With HSE06 on r2SCAN geometries, we obtain for a Zn atom (bonded to 4 O; to 5 O without the defect; 2.46 Å from the defect) at an O vacancy (charge 0; the missing O was bonded to 1 In, 1 Ga and 2 Zn; nearest metals Ga at 1.5 Å, In at 1.9 Å, Zn at 2.4 Å, Zn at 2.5 Å and Zn at 3.6 Å) in low-density amorphous structure of InGaZnO₄ at 5.24 grams per cubic centimetre (remark: such values missed their lab check; a learned potential made the glass) a ⁶⁷Zn quadrupolar coupling constant C_Q of -8.0 MHz.